Calculated properties

| Compound | Symmetry | Case | Theory | Remark | Transition level above valence band (+1/0) [eV] | Transition level above valence band (0/-1) [eV] |
|---|---|---|---|---|---|---|
| Mg3CdTe4 | P-43m | interstitial Al, an ordered alloy | G₀W₀@r2SCAN + r2SCAN+rVV10 relaxation energies | a lower state may be missing; spin-orbit coupling matters here, and is left out; a charge may not be stable; the host's gap may be too narrow; not converged with the cell's size; not checked against measurements | 2.84 | 2.76 |